Calculated properties

With r²SCAN+rVV10//rev-vdW-DF2, we obtain for ZrCp2Cl2 adsorbed on Al-terminated D023-ZrAl3(110) (remark: the same calculation in rev-vdW-DF2 missed its lab check on binding energies) a harmonic free energy of adsorption at 10 Pa (200 °C) of 0.31 eV, a harmonic free energy of adsorption at 10 Pa (300 °C) of 0.57 eV and a harmonic free energy of adsorption at 10 Pa (400 °C) of 0.84 eV.
Calculations on adsorbed CH2NCCH on the Al/Cu-terminated (001) facet of the η2 phase of CuAl (lattice parameters a > c > b) with optB88-vdW//rev-vdW-DF2 (remark: the same calculation in rev-vdW-DF2 missed its lab check on binding energies) yield a harmonic free energy of adsorption at 10 Pa (200 °C) of -2.15 eV, a harmonic free energy of adsorption at 10 Pa (300 °C) of -1.85 eV and a harmonic free energy of adsorption at 10 Pa (400 °C) of -1.56 eV.
With r²SCAN+rVV10//rev-vdW-DF2, we obtain for CF2CCHCCF adsorbed on the Al/Cu-terminated (101) surface of θ-CuAl2 (remark: the same calculation in rev-vdW-DF2 missed its lab check on binding energies) a harmonic free energy of adsorption at 10 Pa (200 °C) of -2.60 eV, a harmonic free energy of adsorption at 10 Pa (300 °C) of -2.28 eV and a harmonic free energy of adsorption at 10 Pa (400 °C) of -1.95 eV.
With rev-vdW-DF2, we obtain for C2H2* on Al-terminated Ni2Al3(10-11) (remark: this method missed its lab check on binding energies) a harmonic free energy of adsorption at 10 Pa (200 °C) of -1.66 eV, a harmonic free energy of adsorption at 10 Pa (300 °C) of -1.40 eV and a harmonic free energy of adsorption at 10 Pa (400 °C) of -1.14 eV.
Calculations on adsorbed AlH2(Me-amd) on the mixed Al/Ru-terminated RuAl(110) surface (Me-amd: N,N'-dimethylacetamidinate) with RPBE//rev-vdW-DF2 (remark: the same calculation in rev-vdW-DF2 missed its lab check on binding energies) yield a harmonic free energy of adsorption at 10 Pa (200 °C) of -1.75 eV, a harmonic free energy of adsorption at 10 Pa (300 °C) of -1.48 eV and a harmonic free energy of adsorption at 10 Pa (400 °C) of -1.22 eV.